Simulation summary

When MoCl5 adsorbed on amorphous SiO2 with 4.1 OH per nm² (1.45 nm² cell) is calculated with optB88-vdW//r2SCAN+rVV10 (remark: not checked against measurements; one patch of a glass that a learned potential made; the slab has a lower form), the molecular adsorption energy, E(surface + molecule) − E(surface) − E(molecule) is -1.18 eV.